DFT results

AlTiAu2 (Fm-3m), r2SCAN structure; PBEsol + Boltzmann transport with a constant mean free path (remark: the same calculation in r2SCAN missed its lab check; the lattice has imaginary phonons at 295 K in one or more functionals); weak-field ordinary Hall coefficient at 295 K -4.22 ×10⁻¹⁰ m³/C
Heusler InCu2Lu, r2SCAN structure; r2SCAN+SOC + Boltzmann transport with a constant relaxation time (remark: the same calculation in r2SCAN missed its lab check on Hall coefficients for a constant mean free path; the mean Hall coefficient's sign depends on the scattering that is assumed); weak-field ordinary Hall coefficient at 295 K -0.153 ×10⁻¹⁰ m³/C
RhScGe (P-62m), r2SCAN structure; LAK + Boltzmann transport with a constant mean free path (remark: the same calculation in r2SCAN missed its lab check; the mean Hall coefficient's sign depends on the scattering that is assumed; so anisotropic that a polycrystal's value can lie far from the mean); ordinary RH at 295 K (H ∥ a, low-field limit, negative if electron-like) 8.78 ×10⁻¹⁰ m³/C; normal Hall coefficient at 295 K in a weak magnetic field parallel to c (negative for n-type conduction) -37.0 ×10⁻¹⁰ m³/C; ordinary RH at 295 K (low-field limit, directional average, negative if electron-like) -6.46 ×10⁻¹⁰ m³/C
AlAu (P2_1/m), r2SCAN structure, axes b < a < c; r2SCAN+SOC + Boltzmann transport with a constant mean free path (remark: the same calculation in r2SCAN missed its lab check; a component's sign depends on the scattering that is assumed; so anisotropic that a polycrystal's value can lie far from the mean); ordinary RH at 295 K (low-field limit, directional average, negative if electron-like) 0.570 ×10⁻¹⁰ m³/C
NiSc3Si3 (C2/m), r2SCAN structure, axes b < a < c; LAK + Boltzmann transport with a constant mean free path (remark: the same calculation in r2SCAN missed its lab check); ordinary RH at 295 K (low-field limit, directional average, negative if electron-like) 3.95 ×10⁻¹⁰ m³/C
Al2Ga2Ca (I4/mmm), r2SCAN structure; PBEsol + Boltzmann transport with a constant relaxation time (remark: the same calculation in r2SCAN missed its lab check on Hall coefficients for a constant mean free path; the mean Hall coefficient's sign depends on the scattering that is assumed; so anisotropic that a polycrystal's value can lie far from the mean); ordinary RH at 295 K (H ∥ a, low-field limit, negative if electron-like) 2.14 ×10⁻¹⁰ m³/C; normal Hall coefficient at 295 K in a weak magnetic field parallel to c (negative for n-type conduction) -1.43 ×10⁻¹⁰ m³/C; ordinary RH at 295 K (low-field limit, directional average, negative if electron-like) 0.949 ×10⁻¹⁰ m³/C
InPd2Y (Fm-3m), r2SCAN structure; HSE06 + Boltzmann transport with a constant relaxation time (remark: the same calculation in r2SCAN missed its lab check on Hall coefficients for a constant mean free path; the lattice has imaginary phonons at 295 K in one or more functionals; the mean Hall coefficient's sign depends on the scattering that is assumed); weak-field ordinary Hall coefficient at 295 K -0.060 ×10⁻¹⁰ m³/C
B2 CdSr, r2SCAN structure; LAK + Boltzmann transport with a constant mean free path (remark: the same calculation in r2SCAN missed its lab check); weak-field ordinary Hall coefficient at 295 K 0.768 ×10⁻¹⁰ m³/C